Calculated properties

Calculations on a 2D slab of InTeI with LDA yield a calculated widest band gap in the vicinity of the Fermi level of 1.885 eV and a calculated HOMO-LUMO gap of 1.885 eV.